Calculated properties

GLLB-SC predicts that ordered Si₀.₅Ge₀.₅ (P3m1) has a direction-averaged hole mass mh (harmonic mean) of 0.162 mₑ.
PBEsol+D3 predicts that ordered Hg₀.₂Zn₀.₈Se₀.₈Te₀.₂ (Imm2) ((001)-plane biaxial strain: +2.4%, cell clamped out of plane) has a direction-averaged hole mass mh (harmonic mean) of 0.150 mₑ, an energy relative to the unstrained structure of 11.41 meV/atom and an average of the two in-plane principal stresses (tension taken as positive) of 2.905 GPa.